Calculated properties

an O vacancy in amorphous In-Ga-Zn oxide (In:Ga:Zn = 1:1:4) (156-atom sample no. 1) was studied in r²SCAN (remark: a learned potential made the glass; not checked against measurements), where its mean O-site energy relative to the most stable form identified, over all O sites, +2 charge state, local relaxations only equals 1.58 eV and its standard deviation of the energy over all O sites at charge +2, each only locally relaxed equals 0.61 eV.

Within r²SCAN, V_O in a-In-Zn-O (In:Zn = 1:2) (model 2 (156 atoms/cell)) (remark: a learned potential made the glass; not checked against measurements) is found to have a mean O-site energy relative to the most stable form identified, over all O sites, +2 charge state, local relaxations only of 1.43 eV and a standard deviation of the energy over all O sites at charge +2, each only locally relaxed of 0.58 eV.

Within r²SCAN, oxygen vacancy in amorphous indium–gallium–zinc oxide (In:Ga:Zn atomic ratio 10:1:1) (model 2 (177 atoms/cell)) (remark: a learned potential made the glass; not checked against measurements) is found to have a mean O-site energy relative to the most stable form identified, over all O sites, +2 charge state, local relaxations only of 1.39 eV and a standard deviation of the energy over all O sites at charge +2, each only locally relaxed of 0.64 eV.

Within r²SCAN, an O vacancy in amorphous Ga-Zn oxide (Ga:Zn = 1:2) (156-atom sample no. 5) (remark: a learned potential made the glass; not checked against measurements) is found to have a mean O-site energy relative to the most stable form identified, over all O sites, +2 charge state, local relaxations only of 1.66 eV and a standard deviation of the energy over all O sites at charge +2, each only locally relaxed of 0.77 eV.

interstitial hydrogen in amorphous indium gallium zinc oxide (In:Ga:Zn = 1:3:2) (model 2 (168 atoms/cell)) was studied in r²SCAN (remark: a learned potential made the glass; not checked against measurements), where its average relative energy across all O sites, with the most stable configuration found as zero, charge +1 equals 0.90 eV and its σE over all O sites, q = +1 equals 0.40 eV.

Within r²SCAN, interstitial hydrogen in amorphous indium tin zinc oxide (In:Sn:Zn = 3:1:2) (model 4 (145 atoms/cell)) (remark: a learned potential made the glass; not checked against measurements) is found to have an average relative energy across all O sites, with the most stable configuration found as zero, charge +1 of 0.61 eV and a σE over all O sites, q = +1 of 0.39 eV.

interstitial hydrogen in amorphous indium gallium zinc oxide (In:Ga:Zn = 2:1:1) (model 7 (171 atoms/cell)) was studied in r²SCAN (remark: a learned potential made the glass; not checked against measurements), where its average relative energy across all O sites, with the most stable configuration found as zero, charge +1 equals 0.78 eV and its σE over all O sites, q = +1 equals 0.35 eV.

V_O in a-Ga-Zn-O (Ga:Zn = 1:1) (model 5 (162 atoms/cell)) was studied in r²SCAN (remark: a learned potential made the glass; not checked against measurements), where its mean O-site energy relative to the most stable form identified, over all O sites, +2 charge state, local relaxations only equals 1.91 eV and its standard deviation of the energy over all O sites at charge +2, each only locally relaxed equals 0.71 eV.

Within r²SCAN, a-InGaZnO4 containing one V_O (cooling rate = 270 K/ps) (model 3 (168 atoms/cell)) (remark: a learned potential made the glass; not checked against measurements) is found to have a mean O-site energy relative to the most stable form identified, over all O sites, +2 charge state, local relaxations only of 1.56 eV and a standard deviation of the energy over all O sites at charge +2, each only locally relaxed of 0.83 eV.

Within r²SCAN, an O vacancy in amorphous Ga-Zn oxide (Ga:Zn = 1:5) (150-atom sample no. 5) (remark: a learned potential made the glass; not checked against measurements) is found to have a mean O-site energy relative to the most stable form identified, over all O sites, +2 charge state, local relaxations only of 1.44 eV and a standard deviation of the energy over all O sites at charge +2, each only locally relaxed of 0.68 eV.

V_O in a-In-Zn-O (In:Zn = 5:1) (model 6 (174 atoms/cell)) was studied in r²SCAN (remark: a learned potential made the glass; not checked against measurements), where its mean O-site energy relative to the most stable form identified, over all O sites, +2 charge state, local relaxations only equals 1.27 eV and its standard deviation of the energy over all O sites at charge +2, each only locally relaxed equals 0.55 eV.

Within r²SCAN, V_O in a-In-Zn-O (In:Zn = 1:3) (model 3 (153 atoms/cell)) (remark: a learned potential made the glass; not checked against measurements) is found to have a mean O-site energy relative to the most stable form identified, over all O sites, +2 charge state, local relaxations only of 1.62 eV and a standard deviation of the energy over all O sites at charge +2, each only locally relaxed of 0.63 eV.